Formula; Symmetry; Case; Method; Remark; Ω_rel [Å³]
HfC; Fm3̄m; Cl interstitial defect (Clᵢ), lowest-energy site, Cl kicks out C and occupies its site, Cl coordinated by 6 Hf and 2 C, host C displaced off-lattice; r2SCAN; rough, from a coarse k-mesh; 21.9